DFT results

formula & symmetry & system & method & remark & surface energy [J/m^2] \\
\hline
Ni$_{3}$O$_{8}$ & R$\bar{3}$ & (01$\bar{1}$2) surface & r²SCAN & - & 0.7 \\
Zr4NbC5 & I4/mmm & (001) surface & r²SCAN & - & 1.7 \\
Mg$_{27}$Se$_{26}$S & Fm$\bar{3}$m & (100) surface & r²SCAN & - & 0.4 \\
Er$_{2}$SrSe$_{4}$ & Pnma & (001) surface & r²SCAN+rVV10 & - & 0.8 \\
Ga$_{2}$Fe$_{3}$Mn$_{4}$ & P$\bar{1}$ & (010) surface & r²SCAN & - & 1.6 \\
VLaO$_{3}$ & Pnma & (010) surface & r²SCAN+U+rVV10 & - & 1.6 \\
ZnZrN2 & Pna21 & (110) surface & r²SCAN & - & 1.5 \\
Ga$_{8}$Sr$_{8}$O$_{19}$ & Cm & (111) surface & r²SCAN & may be polar & 1.2 \\
Sn$_{2}$BF$_{7}$ & Pnma & (001) surface & r²SCAN+rVV10 & - & 0.2 \\
TaLi$_{2}$O$_{3}$ & Immm & (001) surface & r²SCAN & - & 1.1 \\
MgAg$_{2}$GeO$_{4}$ & Pc & (101) surface & r²SCAN & may be polar & 0.9 \\
Ag$_{4}$LiSb & Cmmm & (131) surface & r²SCAN & - & 0.7 \\